First-principles data

We ran PBE+D3(BJ) on AgAsBr4 (C2/m) (remark: without LO-TO splitting) and found that its highest Γ-point phonon frequency is 215 cm⁻¹.

Experiment gives unstrained GeTe (rhombohedral, R3m) a highest zone-centre phonon of 122 cm⁻¹ (A1 mode, Raman). We ran PET-MAD-S 1.6 (machine-learned potential) on rhombohedral GeTe (+1.6% biaxial strain in (0001), no Poisson relaxation) (remark: without LO-TO splitting) and found that its highest Γ-point phonon frequency is 144 cm⁻¹.